Simulation summary

tetragonal InGa₃P₂As₂ (No. 115), Ge_{P}, 1-in-8 replacement; HSE06; substitution energy 1.76 eV
Cs2GeF2Cl4 (I4/mmm), Al substituting for Ge, 1 in 4; WC (remark: doubtful: it includes the strain energy of another functional's geometry); substitution energy -1.49 eV
monoclinic Pb₅S₃Se₂ (No. 12), N_{S} (site 1 of 2), 1-in-9 replacement; PBEsol; substitution energy 3.49 eV
Zr₃AlC₂ MAX phase, Pb_{Zr} (6-fold site), 1-in-18 replacement; r2SCAN+SOC; substitution energy 8.00 eV
cubic PtGaSi (No. 216), Cu_{Si}, 1-in-8 replacement; PBEsol; substitution energy 0.84 eV
orthorhombic SrLu₂O₄ (No. 63), In_{Sr}, 1-in-4 replacement; HSE06; substitution energy 4.76 eV
cubic Fe₁₁Si₅ (No. 221), Sb_{Fe} (next to 8 Fe), 1-in-22 replacement; SevenNet-l3i5 (machine-learned potential); substitution energy 1.59 eV
tetragonal PtPd₉Au₂ (No. 123), In_{Pd} (site 2 of 4), 1-in-18 replacement; HSE06 (remark: doubtful: the cells may differ in a second way, such as a distortion that only some of them made, so their differences needn't come from the stated change); substitution energy -2.38 eV
tetragonal Ag₆SnSb (No. 123), Mg_{Sn}, 1-in-4 replacement; r2SCAN (remark: doubtful); substitution energy -0.47 eV
CaWO4 (I41/a), Sn substituting for Ca, 1 in 8; r2SCAN+rVV10; substitution energy 5.66 eV
Ag7Al3 (Pm), Au substituting for Ag (site 3 of 7), 1 in 28; PBEsol; substitution energy -0.29 eV
cubic PtN₂ (No. 205), W_{Pt}, 1-in-8 replacement; LDA (remark: doubtful: it includes the strain energy of another functional's geometry); substitution energy 1.60 eV
orthorhombic MoP₂ (No. 36), Ag_{Mo}, 1-in-12 replacement; r2SCAN+SOC (remark: doubtful: it includes the strain energy of another functional's geometry); substitution energy 4.10 eV
Gd3YO6 (R-3), Lu substituting for Y (site 2 of 2), 1 in 4; PBEsol; substitution energy 0.08 eV
Ca3As2P (P-62m), Sc substituting for Ca (site 2 of 2), 1 in 18; PBEsol; substitution energy -0.12 eV
hexagonal TaSe₂ (No. 187), Br_{Se} (site 1 of 4), 1-in-24 replacement; r2SCAN+D3(BJ); substitution energy -0.40 eV